Simulation summary

non-crystalline In-Zn oxide of metal composition In:Zn = 1:3, Zn atom (neighbours O at 1.99, 2.03, 2.03 and 2.06 Å; nearest metal Zn at 2.78 Å; 2.34 Å from the defect) at interstitial H (charge +1; as a hydroxyl; nearest metals Zn at 2.3 Å, Zn at 2.4 Å, Zn at 2.5 Å, Zn at 2.8 Å and In at 3.3 Å) by DFT-r2SCAN (remark: such values missed their lab check; a learned potential made the glass; includes a lasting rearrangement of the glass) -> ⁶⁷Zn quadrupole coupling C_Q (eQV_zz/h) -10.8 MHz, asymmetry η_Q of the quadrupole coupling tensor 0.77